At the MACE-MPA-0+D3(BJ) (machine-learned potential) level, the (010) facet of orthorhombic SnHfO4 in Cmmm, #65 (3.4-Å-thick slab) shows a surface energy of 1.87 J/m2.